DFT results

r²SCAN predicts that the (010) Bi$_{2}$InS$_{4}$I surface (C2/m) (3.9 Å film) has an electron affinity of 4.05 eV.